Simulation summary

Crystal  Symmetry  Case  Functional  Result
trigonal Bi₂Sn₂Te₅  P3̄m1, No. 164  -  HSE06 hybrid DFT  calculated monolayer bandgap E_g 0.30 eV
MnSn2  I4/mcm  (100) surface, ending in Mn over Sn and, on the other side, ending in Sn over Sn  r2SCAN meta-GGA  avg. surface energy γ_s 0.90 J m⁻²; directionally averaged mean tensile surface stress f 0.0 N/m
triclinic BaZnP₂O₇  P1̄, No. 2  excess electron self-trapped as a small polaron  r2SCAN meta-GGA  stabilisation energy of the self-trapped state 0.44 eV; energy level below the conduction band minimum 2.47 eV; structural distortion energy ΔE_dist 2.03 eV; hopping barrier 0.44 eV
rhombohedral KTe₃O₆F(101̄1) surface  R3̄, No. 148  terminated by O over Te₂O₂F, from the bulk band edges  r2SCAN meta-GGA  valence band maximum below the vacuum level 7.09 eV